non-crystalline InGaZnO4, O atom (bonded to 2 In and 1 Ga; 2.10 Å from the defect) at interstitial H (charge -1; as a hydroxyl; nearest metals Ga at 2.7 Å, In at 2.8 Å, In at 2.8 Å, Zn at 2.9 Å and In at 2.9 Å) by HSE06 on r2SCAN geometries (remark: such values missed their lab check; a learned potential made the glass; it may ionize in a larger cell; metals trap two of the electrons, and in HSE06 such forms are almost never as stable as charge +1) → quadrupole coupling C_Q of ¹⁷O 5.15 MHz